Simulation summary

| Formula | Space group | Functional | Result |
|---|---|---|---|
| Sn2SbTe4 | Cmmm | r²SCAN+rVV10 | density of states at the Fermi energy including spin-orbit interaction 0.53 per eV per atom |
| tetragonal Ca₂SbAs₂ | P4/mbm, #127 | r²SCAN+rVV10 | calculated energy band gap 0.00 eV |
| tetragonal ScMnRu₂C | P4/mmm, #123 | r2SCAN meta-GGA | Bader volume averaged over Sc sites 10.1 Å3; Bader volume averaged over Mn sites 11.7 Å3; Bader volume averaged over Ru sites 17.9 Å3; Bader volume averaged over C sites 8.4 Å3 |
| CoTaTe3 | P21/m | r²SCAN+rVV10 | abs(CQ) for Ta 620 MHz; frequency of the uppermost Ta NQR line 125 MHz |
| cubic Ti₃PdO | Pm3̄m, #221 | r2SCAN meta-GGA | Ti 3d orbital occupancy per atom 2.8; occupied Ti 3d band centre relative to EF -1.80 eV; Pd 4d orbital occupancy per atom 9.2; occupied Pd 4d band centre relative to EF -3.61 eV; O 2p orbital occupancy per atom 4.9; occupied O 2p band centre relative to EF -8.10 eV |
| rhombohedral KAsF₆ | R3̄, #148 | HSE06 hybrid DFT | calculated direct band gap 8.15 eV; bandgap calculated with spin–orbit coupling (SOC) 8.15 eV |
| monoclinic SrCaS₆ | C2, #5 | r2SCAN meta-GGA | nearest-neighbour spacing d(S–S) 2.07 angstrom; Ca–S nearest-neighbor distance 2.82 angstrom; Sr–S nearest-neighbor distance 3.03 angstrom |
| orthorhombic Ti₂CrRh₅ | Pbam, #55 | r2SCAN meta-GGA | Cr–Rh nearest-neighbor distance 2.56 angstrom; Ti–Rh nearest-neighbor distance 2.62 angstrom |